* double perovskite NbInCa2O6, (1 0 -1)-oriented surface, outermost layer O, subsurface O, O and Ca, from the bulk band edges: r2SCAN ionisation energy 6.71 eV
* MnCa2SbO6 (space group P2_1/m): r2SCAN+U V/N 11.8 Å³/atom
* SnP4O12 (space group Pbcn), (0 1 0)-oriented surface, outermost layer SnP2O4, subsurface 2 O: r2SCAN surface energy per unit area 0.79 J/m²
* C8H8CdN6S2 (space group P2_1/c), Va(C)⁰ center, 4e site (0.44, 0.03, 0.09), under C-rich conditions: r2SCAN+rVV10 ΔM_tot 0.0 μ_B